Calculated properties

Calculations on LuScS2Br2 (space group Pmm2) with r²SCAN yield a mean electron mass of 1.70 electron masses.
With r²SCAN, we obtain for Hf2PdS6 (space group #2) (remark: doubtful) a mean electron mass of 0.75 electron masses.
Calculations on LiFeHf2O6 (space group #146) with PBEsol (remark: doubtful) yield a mean electron mass of 3.77 electron masses.
Calculations on Ag2CdSiSSe3 (space group #8) with r²SCAN+D3(BJ)-ATM yield a mean electron mass of 0.15 electron masses.
Calculations on CdZn3SeS2Te (space group Imm2) with r²SCAN yield a mean electron mass of 0.15 electron masses.
With r²SCAN, we obtain for LaY2Sc3O9 (space group Cm) a mean electron mass of 1.10 electron masses.
Calculations on InGaAl4P2Sb4 (space group #8) with vdW-DF-cx (remark: doubtful) yield a mean electron mass of 0.19 electron masses.
Calculations on BeHg3S4 (space group Amm2) with mBEEF yield a mean electron mass of 0.11 electron masses.
With r²SCAN, we obtain for Ba2Au4SiGeS4Se4 (space group P2) a mean electron mass of 0.34 electron masses.
With MS1, we obtain for GdGa3O6 (space group C2/m) a mean electron mass of 0.31 electron masses.
With HSE06, we obtain for MgAs2 (space group Pna21) a mean electron mass of 0.45 electron masses.
With r²SCAN, we obtain for ScIn3GaN5 (space group Imm2) a mean electron mass of 0.13 electron masses.